Simulation summary

Within LAK on r2SCAN geometries, an O atom (bonded to 1 In, 1 Ga and 2 Zn; 3.12 Å from the defect) at an O vacancy (charge +2; the missing O was bonded to 1 In and 2 Ga; nearest metals Ga at 1.9 Å, Ga at 2.2 Å, In at 2.3 Å, Zn at 2.8 Å and Zn at 2.9 Å) in InGaZnO₄ with an amorphous structure (remark: such values missed their lab check; a learned potential made the glass) is found to have a quadrupole coupling C_Q of ¹⁷O of -2.44 MHz.